Simulation summary

When germanium diffusion by exchange with a vacancy in tungsten (Pm-3n) (substituting for W, as a complex with a vacant W site) is calculated with RPBE on r2SCAN geometries (remark: not checked against measurements), the migration energy for three-dimensional diffusion is 2.71 eV, the energy of the highest solute–vacancy exchange transition state above the lowest-energy solute–vacancy pair is 1.30 eV and the solute–vacancy binding energy (positive = attractive) is 0.43 eV.
When a Ga atom (bonded to 4 O at 1.79 to 1.89 Å) (the higher in coupling of 2 such) in amorphous InGaO_x (In/Ga = 1/5) (pristine, quenched model 6) is calculated with r2SCAN meta-GGA (remark: such values missed their lab check; a learned potential made the glass), the nuclear quadrupole coupling constant C_Q of ⁷¹Ga is 24.7 MHz and the η (EFG) is 0.53.
We ran spin-polarized r2SCAN+rVV10 on geometries relaxed without spin on a shorted capacitor of polar (Pca21) ZrO2 (111) between Ru(0001) electrodes (6 cation planes thick, hcp Ru strained to fit the film, abrupt single-domain model, polarization counted from cubic fluorite, polarized from bottom to top, with one O vacancy just above cation plane 4 from the bottom (by its place in the cubic fluorite), on a site that is fourfold in the bulk, one per 46 Å², neutral cell) (remark: not checked against measurements) and found that its vacancy formation energy E_f (O2 reference at 0 K, no correction) is 6.36 eV.
When a freestanding nanowire (growth direction [100], diameter 0.47 nm) of osmium monosilicide (Pm-3m) (4-atom Os2Si2 repeat unit, axial transport at 300 K) is calculated with RPBE on rescaled r2SCAN geometries (remark: not checked against measurements; run without spin, though it may be magnetic), the ballistic conductance G_b is 3.94 G₀, the ballistic conductance normalised to cross-sectional area is 1.73 ×10¹⁵ S/m², the (G_bal/A)/(G_bal/A)_bulk is 3.79 and the fraction of bulk conductivity at the same constant scattering time is 1.77.
We ran HSE06 on r2SCAN geometries on an extra Au atom in amorphous Si2N2O (charge -1, Fermi level at mid-gap, mean over cells' lowest sites) (remark: not checked against measurements; a learned potential made the glass) and found that its solution energy referenced to the isolated Au atom is -0.82 eV.
We ran r2SCAN + T-matrix on Se on O's site in beta-Ga2O3 (C2/m) (threefold (two octahedral Ga neighbors) O site, charge +2, Se relaxed off the site) (remark: not checked against measurements; the defect's scattering is probably a little low; a charged defect's resonance can depend on the cell's size) and found that its lowest frequency of resonant phonon scattering, identified from phase shifts, sharp or broad is 2.2 THz.
When a beryllium-for-aluminum substitution adjacent to a magnesium-for-aluminum substitution in w-aluminum nitride (charge -1, spin 1/2, about Cs symmetry, nucleus: N with 3 Al at 1.84 to 1.87 Å and 1 Mg at 2.01 Å, 3.38 Å from the atom with the most spin, mean of 2 alike) is calculated with PBEsol on HSE06 geometries, the ¹⁴N isotropic hyperfine coupling constant is 0.96 MHz, the ¹⁴N dipolar HFCC A_dip (A∥ = A_iso + 2A_dip) is 1.83 MHz and the ∫(ρ↑ − ρ↓) dV over the atom's Voronoi cell is 0.036 electrons.
We ran r2SCAN+rVV10 on an F atom (bonded to Ta) of intact adsorbed TaF5 on bare TiN(100) surface (adsorbate coverage of 0.86 per nm²) and found that its bond length d(F-Ta) is 1.90 Å and its height above the topmost non-hydrogen atom of the adsorbate-free surface is 4.0 Å.
When W on Hf's site in HfZrO4 (Pc) (polar orthorhombic phase, Hf and Zr in alternate (001) planes, charge -1, spin 3/2, about C1 symmetry, nucleus: Zr with 7 O at 2.05 to 2.29 Å, 3.42 Å from the atom with the most spin) is calculated with r2SCAN on HSE06 geometries (remark: hardly checked against measurements for such a metal; the isotropic part lacks core polarization; in a test radical the isotropic part was over 25% off the all-electron value), the ⁹¹Zr anisotropic hyperfine coupling constant b (A∥ = a + 2b) is -0.24 MHz.
We ran harmonic transition-state theory on optB88-vdW//rev-vdW-DF2 on the reaction CH3CH2OH* → CH2CH2OH* + H* on Mo(110) precovered with 1.7 C6H6 per nm² (1.75 nm² cell) (remark: the same calculation in rev-vdW-DF2 missed its lab check on clean surfaces' barriers; any barrier to entering the layer is left out) and found that its log10 γ (reaction probability per gas-phase collision with the surface, no blocking by the layer, 300 °C) is -3.2.
When decomposition of adsorbed RhCl(PF3)2 to adsorbed RhCl(PF3) and adsorbed PF3 on Rh(211) with 7.9 preadsorbed O atoms per nm² (slab area 1.78 × 10⁻¹⁴ cm² per cell) is calculated with r2SCAN+rVV10//rev-vdW-DF2 (remark: the same calculation in rev-vdW-DF2 missed its lab check on clean surfaces' barriers; the barrier may be far too high, as the path may not begin at the reactant's lowest pose; the layer rearranges into a higher form than its reference, and a lower one may exist; the slab's lower magnetic state isn't used), the transition-state energy relative to the gas-phase reactant is -2.95 eV.
When an O atom (in MoO2; bonded to Mo) of the adsorbed product of the step O-H* + O-MoO2Cl* → (O)2MoO2* + HCl (earlier: MoO2Cl2 binds at O-H and loses Cl as HCl) on hydroxylated m-HfO2(-111) with terminal and bridging OH coverages of 2.3 and 2.3 nm⁻² (adsorbate coverage of 0.76 per nm²) is calculated with HSE06 ΔSCF on r2SCAN+rVV10 geometries (remark: its lab check passed, but had no case like this; the product may have lower forms), the binding energy E_b of the oxygen 1s level with respect to the vacuum level of the surface without adsorbates (calibrated to one measured line) is 535.38 eV and the O 1s core-level shift with respect to the substrate line is 0.18 eV.